First-principles data

r²SCAN+rVV10 with PBEsol's Born charges and ε∞ predicts that a rutile TiO2/HfO2 (110) superlattice (2/1 cation-layer stacking, stress-free P-1 structure, ideal rutile axes, a ≤ b, monodomain, clamped-cell response at 0 K) (remark: this method missed its lab check; the rutile cell can't hold a distortion that may lower it; undoped rutile TiO2 comes out much too soft) has a min. principal dielectric constant (static) of 25.4, an intermediate principal static relative permittivity of 59.7 and a maximum principal static relative permittivity of 143.
ωB97M-V/SMD//B3LYP-D4 with no outer waters predicts that the neutral complex [MoO(O2)2(H2O)2] in water (distorted pentagonal bipyramidal, singlet, ligand bound by 4 O; ligand, in any protonation state: peroxide) has a lowest Wiberg bond order from Mo to the ligand's O of 0.71, a highest Wiberg bond order from Mo to the ligand's O of 0.75, a Mo–O(oxo) WBI of 1.89, a minimum molybdenum–water Wiberg bond index of 0.17 and a WBI_max(Mo–OH₂) of 0.29.
LDA gives O-deficient, Al-doped monoclinic Hf0.5Zr0.5O2 (P21/c), 6.25% of cation sites holding Al and 1.56% of O sites empty for charge neutrality (Hf15Zr15Al2O63 SQS supercell, one configuration, matched to the polar phase's (001) plane at +1% biaxial strain, own lowest-energy orientation) (remark: not checked against measurements) a mean strain-clamped static permittivity, electronic plus ionic of 17.8, an εzz(0) at fixed strain, z along the film normal, long and twofold axes perpendicular to z of 20.5, a mean electronic dielectric constant of 5.01, a smallest eigenvalue of the static εr tensor at zero strain change of 15.0, an intermediate principal value of the clamped static dielectric tensor of 17.9 and an ε_max^S (static, largest principal value) of 20.6.
transition-state theory on optB88-vdW//r²SCAN+rVV10 gives the reaction Hf(NMe2)4 → Hf(NMe2)3* + NMe2* (Hf(NMe2)4 = tetrakis(dimethylamido)hafnium) at a full inhibitor layer of bis(dimethylamino)dimethylsilane (bound by SiMe2(NMe2)2 → SiC4H12N* + C2H6N*; 1.3 per nm²), less one molecule per cell, on clean C54-TiSi2(001) (at a gas pressure of 10 Pa, in a 1.57 nm² simulation cell) (remark: not checked against measurements; the slab has a lower form; with estimated vibrations) an Arrhenius activation energy of the reaction from the adsorbed state at 250 °C of 0.54 eV, a log10 of the first-order rate constant for reaction of the adsorbed species, in s⁻¹, at 250 °C of 7.9, a base-10 logarithm of the reverse rate coefficient in s⁻¹ at 250 °C of 7.9 and a log10 of the gross forward rate per site in s⁻¹ at 250 °C, not corrected for the reverse reaction of 4.1.
r²SCAN+rVV10 predicts that a free-standing (100) film of 6 cation layers cut from brookite (Pbca) TiO2 (indexed on a 9.2 × 5.4 × 5.1 Å cell, with 3 H2O taken up on each face per 28 Å² cell) (remark: not checked against measurements; some molecules are loosely bound and turn easily; sensitive to the arrangement of H) has an absolute electrostatic potential energy difference between the vacuum regions on either side of the slab of 0.02 eV and an ionisation energy change ΔIE from the bare film (bulk band-edge reference, two-face average) of -1.16 eV.
transition-state theory on HSE06-D3(BJ)//r²SCAN+rVV10 with a ωB97M-V cluster correction predicts that the etch step (*Ge)(*GeH)2GeH + MeOH(g) → (*Ge)(*GeH)2Ge(OCH3) + H2(g) (MeOH replacing H) on Ge(110) surface with each topmost Ge atom bonded to one H atom (periodic slab with a lateral area of 1.36 nm²) (remark: r2SCAN+rVV10 missed its lab check on barriers) has a log₁₀[r(1 Torr, 25 °C)/s⁻¹] for reaction from the gas phase (r per free site) of -25.5, a log₁₀[r(1 Torr, 250 °C)/s⁻¹] for reaction from the gas phase (r per free site) of -13.5, a log₁₀[r(1 Torr, 600 °C)/s⁻¹] for reaction from the gas phase (r per free site) of -7.0, a decadic logarithm of the barrier-crossing rate constant in s⁻¹ from the adsorbed state at 25 °C of -18.9 and a decadic logarithm of the barrier-crossing rate constant in s⁻¹ from the adsorbed state at 250 °C of -5.8.
transition-state theory on optB88-vdW//r²SCAN+rVV10 (no better than guessing on published processes) gives the initial uptake of tetrakis(dimethylamido)molybdenum with no inhibitor on bare Mo(110) versus β-Si3N4(0001) with 6.0 OH and 6.0 NH per nm² (precursor at 10 Pa) (remark: r2SCAN+rVV10 missed its lab check on sticking probabilities; first steps on ideal surfaces, not a film's selectivity; the slab has a lower form; this approach missed its lab check on selectivity; uptake on Mo(110) may be too high; uptake on hydroxylated Si3N4 is rough) a decimal log of the ratio of uptake rates on Mo(110) and on OH-terminated Si3N4 at 150 °C of 2.8, a decimal log of the ratio of uptake rates on Mo(110) and on OH-terminated Si3N4 at 250 °C of 3.8 and a decimal log of the ratio of uptake rates on Mo(110) and on OH-terminated Si3N4 at 350 °C of 4.4.
r²SCAN+rVV10 gives a Pbcn HfO2 (101) slab in vacuum (8 cation layers) (indices defined for lattice constants 4.9, 5.7, 5.2 Å, nothing adsorbed) (remark: not checked against measurements) an effective CN in cation plane 1, numbered from the surface inward and averaged over both faces of 5.1, an effective CN in cation plane 2, numbered from the surface inward and averaged over both faces of 5.4, an effective CN in cation plane 3, numbered from the surface inward and averaged over both faces of 5.7 and an effective CN in cation plane 4, numbered from the surface inward and averaged over both faces of 5.9.
r2SCAN gives gadolinium-doped Hf0.5Zr0.5O2 in the polar Pca2_1 phase, Gd on 6.25% of cation sites with compensating V_O on 1.56% of O sites (Hf15Zr15Gd2O63 SQS (one configuration), (001) film strained biaxially by -1%, collective polarization reversal, o-t-o path) (remark: the same calculation in r2SCAN+rVV10 missed its lab check; real films switch at far lower fields) a forward-switching intrinsic Ec, from the steepest gradient of the energy–polarization path of 10.7 MV/cm and a homogeneous-switching coercive field from the path's steepest slope, backward of 6.8 MV/cm.
r2SCAN gives an In atom (bonded to 5 O and 1 H; to 5 O without the defect; 2.34 Å from the defect) at an O vacancy holding two H (charge 0; as two H on metals; the missing O was bonded to 3 In; nearest metals In at 2.0 Å, In at 2.1 Å, In at 2.3 Å, In at 2.8 Å and In at 3.3 Å) in amorphous In-Zn oxide (In:Zn = 5:1) (remark: not checked against measurements; a learned potential made the glass; with the core hole its sign may differ) a ΔEB(In 1s, initial state) with respect to the pristine-film In average of 0.02 eV and an initial-state contribution to the In 1s binding energy shift, referenced to the same atom with no defect present of -0.10 eV.
ωB97M-V//ωB97X-D3(BJ) predicts that the gas-phase dissociative ionization e⁻ + Ta(vinyl)Cl4 → Ta(vinyl)Cl3⁺ + Cl + 2 e⁻ (remark: not checked against measurements) has a thermochemical threshold at 0 K of 10.56 eV.
r²SCAN+rVV10//rev-vdW-DF2 gives the reaction MoH2(Cp)* → MoH2* + (Cp)* on Mo/N-terminated β-Mo2N(001) (remark: this method puts whole depositions too far uphill) a ΔrE for separately adsorbed species of 0.69 eV.